- monoclinic HfO2 (P21/c), Mg on Hf's site next to Ta on Hf's site, charge 0, spin 1/2, about C1 symmetry, nucleus: Hf with 7 O at 2.04 to 2.23 Å, 2.23 Å from the atom with the most spin: HSE06 (remark: this charge is never the stable one; the isotropic part lacks core polarization) hafnium-177 hyperfine interaction tensor eigenvalue closest to zero -14.3 MHz, hafnium-177 hyperfine interaction tensor eigenvalue with the middle absolute value -15.0 MHz, principal component of A(¹⁷⁷Hf) with the largest absolute value -16.8 MHz
- In-Zn-O in the amorphous phase (In:Zn at. ratio 1:1), In atom (with a share of the trapped electrons; neighbours O at 2.11, 2.11 and 2.18 Å; nearest metal Zn at 2.90 Å; 1.37 Å from the defect) at an O vacancy (charge 0; the missing O was bonded to 2 In and 2 Zn; nearest metals In at 1.4 Å, Zn at 1.7 Å, In at 2.6 Å, Zn at 2.7 Å and Zn at 3.0 Å): HSE06 on r2SCAN geometries (remark: such values missed their lab check, which had only other elements; a learned potential made the glass; it may ionize in a larger cell) ¹¹⁵In quadrupolar coupling constant C_Q 409 MHz, η$_{Q}$ 0.22
- Ir(111) with a (2×2) O adlayer at quarter-monolayer coverage in fcc hollows, band of the umbrella of CH3 bonded to Pt (the higher in wavenumber of 2 such; one mode per cell) at the reacting site after the step Pt(MeCp)Me3 → C9H15Pt* + H* (Pt(MeCp)Me3 dissociates at a C-H bond of the ring's methyl), supercell cross-section 1.0 nm²: rev-vdW-DF2 (remark: not checked against measurements; the product may have lower forms) integrated IR absorption intensity per cell, polarised along the surface normal 32 km/mol
- In-Ga-O in the amorphous phase (In:Ga at. ratio 1:2), In atom (bonded to 5 O at 2.07 to 2.21 Å), no defects, quench #8: r2SCAN with semicore states (remark: such values missed their lab check, which had only other elements; a learned potential made the glass; the sign means little, as η is near 1) ¹¹⁵In quadrupolar coupling constant C_Q -201 MHz
- Ga-Zn-O in the amorphous phase (Ga:Zn at. ratio 1:5), O atom (bonded to 1 Ga and 3 Zn; 3.56 Å from the defect) at an O vacancy (charge 0; the missing O was bonded to 1 Ga and 3 Zn; nearest metals Ga at 1.4 Å, Zn at 1.7 Å, Zn at 2.0 Å, Zn at 2.3 Å and Zn at 3.4 Å): r2SCAN (remark: such values missed their lab check; a learned potential made the glass) C_Q(¹⁷O) 2.88 MHz, η$_{Q}$ 0.41
- α-cristobalite SiO$_{2}$(101) surface with 4.9 single silanol groups per nm², band of the Si-O stretch of O bonded to Hf and Si (mixed with the Hf-O stretch of O bonded to Hf and Si; one mode per cell) at the reacting site before the step Hf-O-H* + SiMe3(NMe2) → Hf-O-SiMe3* + HNMe2 (earlier: HfCl4 binds at O-H and loses Cl as HCl, then H2O replaces the grafted group's Cl with OH, releasing HCl (three times)), supercell cross-section 1.6 nm²: PBEsol ⟨d⟩ of the stretching bonds 1.619 Å
- wurtzite aluminium nitride, pair made of an yttrium-on-aluminum substitution and a beryllium-on-aluminum substitution, energetically preferred configuration in each charge state: r2SCAN (remark: not checked against measurements) trace of the relaxation volume tensor for q = -1, E$_{F}$ at the VBM 8.7 Å3, defect relaxation volume in charge state -1 at E$_{F}$ = E$_{CBM}$ 1.9 Å3, biaxial strain coefficient of the formation energy ((001) plane, tensile strain positive) in charge state -1, Fermi energy at the valence-band maximum -353 meV/%, lowest slope of formation energy vs. tensile strain among defect orientations, uniaxial stress along [100], charge -1, Fermi level at the valence band maximum -132 meV/%, upper limit over orientations of the formation energy vs. tensile strain slope, uniaxial stress along [100], charge -1, Fermi energy at the valence band edge -114 meV/%
- hafnium zirconate (Pc, #7), tantalum-on-hafnium substitution, net magnetization 2 μB (q = -1), 1 μB (q = -2): DD-r2SCAN (remark: one charge is never the lowest (negative U)) generalized coordinate change ΔQ, charge states -1/-2 8.38 amu^½ Å, largest atomic displacement between the -1 and -2 charge states 0.53 Å
- free-standing (001) slab of nonpolar orthorhombic (Pbcn) ZrO$_{2}$ with 6 cation layers, 1 adsorbed H$_{2}$O per face per 28 Å² surface unit cell, indices based on a 5.0 × 5.6 × 5.2 Å unit cell: HSE06 on r2SCAN+rVV10 geometries (remark: not checked against measurements; the Pbcn crystal isn't quite a minimum; it may have no barrier to the lower form; sensitive to the arrangement of H; only metastable; the k-mesh can miss a band edge) E$_{vac}$ − E$_{CBM}$ averaged over both faces 1.56 eV
- hexagonal lanthanum(III) oxide (P$\bar{3}$m1, #164), pair made of interstitial hydrogen and a silicon-on-lanthanum substitution, charge +1, spin 1/2, about C1 symmetry, nucleus: La with 7 O at 2.34 to 2.80 Å, 3.85 Å from the atom with the most spin: PBEsol on HSE06 geometries (remark: this charge is never the stable one; probably depends on the cell's size) local spin population from Voronoi analysis 0.009 electrons
- 4H-carborundum (P6$_{3}$mc, #186), pair made of a silicon-on-carbon antisite and a gallium-on-silicon substitution, 4H polytype, charge 0, spin 1/2, on the hexagonal site of Si and the quasi-cubic site of C, about Cs symmetry, nucleus: Si with 3 C at 1.87 to 1.88 Å and 1 Si at 2.15 Å, 2.15 Å from the atom with the most spin, mean of 2 alike: PBEsol on HSE06 geometries (remark: a mean over unlike nuclei or directions; the isotropic part lacks core polarization) ²⁹Si Fermi contact term 4.50 MHz, anisotropic part b of the silicon-29 hyperfine interaction (where A∥ = a + 2b) -2.80 MHz
- Ga-Zn-O in the amorphous phase (Ga:Zn at. ratio 1:1), O atom (bonded to 2 Ga and 1 Zn; 3.04 Å from the defect) at an O vacancy holding one H (charge -1; as H on metal; the missing O was bonded to 2 Ga and 1 Zn; nearest metals Ga at 1.2 Å, Ga at 1.8 Å, Zn at 2.1 Å, Ga at 3.4 Å and Ga at 3.7 Å): r2SCAN (remark: such values missed their lab check; a learned potential made the glass; metals trap two of the electrons) C_Q(¹⁷O) 6.41 MHz, η$_{Q}$ 0.31
- the reaction N2H4* → 2 NH2* on Ru(10-15) precovered with 1.2 chd per nm², 1.69 nm² cell, chd: 1,3-cyclohexadiene: optB88-vdW//rev-vdW-DF2 (remark: not checked against measurements) ΔE$_{r}$ (each adsorbed species calculated separately) -2.53 eV
- (2×1) phase of H-covered Si(001), band of the Si-H stretch of SiH bonded to two Si and Sn (one mode per cell) at the reacting site before the step H* + H* → H2(g) (at neighbouring atoms of two dimers in one row (Si-H and Sn-H)), supercell cross-section 2.4 nm²: PBEsol ⟨d⟩ of the stretching bonds 1.506 Å
- gaseous ZnCl2(thf), name: dichloro(tetrahydrofuran)zinc: binary-encounter-Bethe (BEB) theory on G0W0 levels//ωB97X-D3(BJ) (remark: not checked against measurements) total electron-impact ionization cross section at 100 eV 20.9 Å², total electron-impact ionization cross section at 200 eV 17.2 Å², total electron-impact ionization cross section at 500 eV 10.5 Å², total electron-impact ionization cross section at 1000 eV 6.55 Å²
- HfB2 (P6/mmm), AlB2-type structure, in tension along [2-1-10], other stresses relaxed: r2SCAN (remark: past the first instability in r2SCAN) transverse strain perpendicular to the loading direction and to [0001] at 12.5% tensile strain -0.3 %, transverse strain perpendicular to the loading direction and to [0001] at 15% tensile strain -0.4 %, transverse strain perpendicular to the loading direction and to [0001] at 17.5% tensile strain -0.5 %, transverse strain perpendicular to the loading direction and to [0001] at 20% tensile strain -0.7 %, transverse strain perpendicular to the loading direction and to [0001] at 22.5% tensile strain -0.9 %, transverse strain perpendicular to the loading direction and to [0001] at 25% tensile strain -1.1 %
- aqueous Ga-O scission with NH$_{3}$ as the etching species (Ga(OH)$_{2}$(H$_{2}$O)-OGa(OH)$_{2}$(H$_{2}$O) cluster for Ga$_{2}$O$_{3}$), 3 additional explicit water molecules, 1 M etchant, pathway in which the metal first binds the incoming group: PBE0-D3(BJ)/SMD//B3LYP-D4 (remark: this method missed its lab check; includes the metal's uptake of water; the metal may hold too few waters; forms with a further bridge, which can be much lower, were left out) free energy of the second transition state (Ga–O bond breaking) relative to the isolated reactants at 25 °C 0.1 kJ mol⁻¹
- substitutional Zn on an Al site near the amorphous Al$_{2}$O$_{3}$/amorphous In$_{3}$GaZn$_{2}$O$_{8}$ interface, distance to interface 1 = 0.3 Å, in a-In$_{3}$GaZn$_{2}$O$_{8}$, O coordination number 5: HSE06 (remark: one site in one model; a metastable level; this method missed its lab check) defect level (0/-1) above E$_{V}$ of a-In$_{3}$GaZn$_{2}$O$_{8}$ 1.03 eV, separation between the amorphous In$_{3}$GaZn$_{2}$O$_{8}$ conduction-band edge and the 0/-1 trap level, E$_{C}$ − E$_{t}$ 1.23 eV, defect level (0/-1) above E$_{V}$ of a-Al$_{2}$O$_{3}$ 0.86 eV, separation between the amorphous Al$_{2}$O$_{3}$ conduction-band edge and the 0/-1 trap level, E$_{C}$ − E$_{t}$ 4.58 eV
- gas-phase dissociative electron attachment e⁻ + Mg(SiMe3)Cl → Mg(SiMe3)⁻ + Cl: PBE0-D3(BJ)//ωB97X-D3(BJ) (remark: not checked against measurements) 0 K thermochemical limit for the reaction 3.89 eV
- aqueous Si–Si hydrolysis of the silicon model cluster Si(OH)$_{3}$–SiH(SiH$_{3}$)$_{2}$, neat H₂O, associative path, 3 added explicit H₂O: r2SCAN-D4/SMD//B3LYP-D4 (remark: this method missed its lab check) Gibbs free energy of association of the separated reactants into the reactant complex at 25 °C 4.3 kJ mol⁻¹, ΔG(INT1, adduct) at 25 °C relative to separated reactants 50.0 kJ mol⁻¹, G(TS2) − G(separated reactants) for Si–Si cleavage with H transfer at 25 °C 74.2 kJ mol⁻¹, Gibbs free energy of the second intermediate (bond cleaved, new group on the central atom) relative to the separated reactants at 25 °C 37.1 kJ mol⁻¹, ΔG of the product complex vs. separated reactants (25 °C) -79.0 kJ mol⁻¹
- orthorhombic nickel monogermanide (Pnma, #62), structure type MnP, b < a < c, shear plane (010), shear direction [100], all other σ$_{ij}$ = 0: r2SCAN length of the most stretched Ni–Ge bond at 17.5% shear strain 2.753 Å, length of the most stretched Ni–Ge bond at 18.6% shear strain 2.793 Å, length of the most stretched Ni–Ge bond at 21% shear strain 2.884 Å
- decomposition of Al(CH$_{3}$)$_{2}$Cl* to Al(CH$_{3}$)$_{2}$* + Cl* over aluminum-terminated Al$_{3}$Ta(110) with preadsorbed carbon (8.6 atoms/nm²), cell cross-section 1.4 nm^2: harmonic transition-state theory on RPBE//rev-vdW-DF2 (remark: the surface itself rearranges; an adsorbed state may be short-lived; it may split as it lands; the layer has a lower arrangement that the search missed; may include a further rebuilding of the surface; further bonds break past the saddle) log₁₀ of the forward rate constant k$_{f}$ (s⁻¹) at 200 °C 7.8, log₁₀ of the forward rate constant k$_{f}$ (s⁻¹) at 300 °C 8.7, log₁₀ of the forward rate constant k$_{f}$ (s⁻¹) at 400 °C 9.4
- amorphous indium gallium zinc oxide with an atomic ratio of In:Ga:Zn = 2:1:3, O atom (bonded to 2 In, 1 Ga and 1 Zn; 3.47 Å from the defect) at interstitial H (charge -1; as H on metal; nearest metals Zn at 1.6 Å, Zn at 1.7 Å, Zn at 2.8 Å, Zn at 2.8 Å and Ga at 3.0 Å): r2SCAN (remark: not checked against measurements; a learned potential made the glass; usually not the lowest form at this charge; without the cell's charged background, about 0.2 eV higher per unit of positive charge; with the core hole its sign may differ) initial-state ΔBE(O 1s) vs. the O mean in the defect-free film 0.29 eV, initial-state ΔBE(O 1s) vs. the same atom without the defect -0.02 eV
- amorphous HfO2 on amorphous InGaZnO4, Ga atom (bonded to 4 O at 1.82 to 1.92 Å; 3.4 Å from the defect's centre; 4.1 Å into the amorphous InGaZnO4 from the interface) at an O vacancy (charge +2; 2.4 Å into the amorphous InGaZnO4 from the interface) in a stack: HSE06 ΔSCF (remark: atoms' shifts narrowly missed their lab check; one small model of the interface; includes a wider rearrangement of the stack; atoms move off their sites) Ga 2p core-level shift (CLS) referenced to the same atom in the defect-free cell 0.58 eV
- the reaction Mo(PhEt)2* → Mo(cyclo[C(CHCH3)CHCHCHCHCH])(PhEt)* + H* on Mo(110) precovered with 9.1 CO per nm², 1.75 nm² cell, PhEt: ethylbenzene: harmonic transition-state theory on r2SCAN+rVV10//rev-vdW-DF2 (remark: the same calculation in rev-vdW-DF2 missed its lab check on clean surfaces' barriers; any barrier to entering the layer is left out; may be too fast, as any rise to the separated fragments isn't counted) log10 of the reactive sticking probability at 300 °C, assuming no blocking by the layer 0.0
- aqueous Al-As scission with HF as the etching species (Al(OH)$_{2}$(H$_{2}$O)-AsH$_{2}$ cluster for AlAs), 3 additional explicit water molecules, 1 M etchant, pathway in which the metal first binds the incoming group: r2SCAN-D4/SMD//B3LYP-D4 (remark: this method missed its lab check; the change with temperature is unreliable; the metal has fewer neighbors than in many solids, so may react far more easily than its film; the metal may hold too few waters; ωB97M-V's barriers on metals are below measured ones) base-10 logarithm of the per-bond Eyring rate in s⁻¹ at 80 °C and an etchant concentration of 1 mol L⁻¹ 6.8
- reaction HCl + Hf(OH)$_{3}$(OHfF$_{3}$) → HfF$_{3}$Cl + Hf(OH)$_{4}$ in aqueous solution, un-ionized molecules at 1 M in pure water, without explicit solvation: PBE0-D3(BJ)/SMD//B3LYP-D4 (remark: checked against only a few measurements) ΔG of reaction (25 °C) -5.7 kJ mol⁻¹
- amorphous In-Ga oxide (In:Ga = 1:5), Ga atom (bonded to 4 O; 3.89 Å from the defect) at an O vacancy holding two H (charge +2; as one H on metal and a hydroxyl; the missing O was bonded to 3 Ga; nearest metals Ga at 1.9 Å, Ga at 2.2 Å, Ga at 2.3 Å, In at 3.5 Å and Ga at 3.7 Å): LAK on r2SCAN geometries (remark: such values missed their lab check; a learned potential made the glass; the sign means little, as η is near 1) ⁷¹Ga quadrupolar coupling constant C_Q 15.4 MHz
- Au(001)/P4mm-PbZr$_{0.5}$Ti$_{0.5}$O$_{3}$(001)/Au(001) junction in short circuit, 16 cation planes thick, ending in (Zr,Ti)O2 below and PbO above, ordered alloy, fcc Au strained to fit the film, abrupt single-domain model, at the top electrode: TASK on r2SCAN+rVV10 geometries (remark: the same calculation in r2SCAN+rVV10 missed its lab check; sensitive to the k-mesh; includes any change in the interface's bonding) ferroelectric modulation of the electron barrier height (polarisation away from minus towards the electrode) 1.74 eV
- amorphous indium gallium zinc oxide with an atomic ratio of In:Ga:Zn = 2:3:1, O atom (bonded to 2 In, 1 Ga and 1 Zn; 2.74 Å from the defect) at an O vacancy holding one H (charge +1; as H on metal; the missing O was bonded to 1 In, 1 Ga and 1 Zn; nearest metals In at 1.7 Å, Zn at 2.1 Å, Ga at 2.4 Å, In at 3.2 Å and In at 3.4 Å): HSE06 on r2SCAN geometries (remark: such values missed their lab check; a learned potential made the glass; includes a lasting rearrangement of the glass) C_Q(¹⁷O) -2.45 MHz
- Ge(100)-(2×1), with one H on each dimer atom, after adsorbing 0.8 O per nm², 1.28 nm² cell: r2SCAN+rVV10 mean net atomic charge (Bader) before modification, surface Ge that gains 1 added O neighbours 0.31 e, mean net atomic charge (Bader) after modification, surface Ge with 1 added O neighbours 0.65 e, mean Ge–Ge back-bond length before modification, for back bonds that stay intact, surface Ge bonded to 1 of the added O 2.463 Å, mean Ge–Ge back-bond length after modification, intact back bonds of surface Ge bonded to 1 added O 2.471 Å
- β-Si3N4(0001) with 6.0 NH2 and 6.0 NH per nm², band of the bend of NH bonded to two Si (mixed with the antisymmetric Si-N stretch of NH bonded to two Si; the higher in wavenumber of 2 such; 2 modes per cell) at the reacting site after the step N-H* + HfCl4 → N-HfCl3* + HCl, 1.5 nm² cell: rev-vdW-DF2 (remark: not checked against measurements; the product may have lower forms) integrated IR absorption intensity per cell, polarised along the surface normal 16 km/mol